First-principles data

[DFT-PBEsol] ordered Cd₀.₇₅Mg₀.₂₅S₀.₇₅Te₀.₂₅ [R3m, rhombohedral] (remark: without LO-TO splitting): highest Γ-point phonon frequency = 316 cm^-1
[DFT-PBEsol] AgGaPH [P3m1] (remark: without LO-TO splitting): highest Γ-point phonon frequency = 1328 cm^-1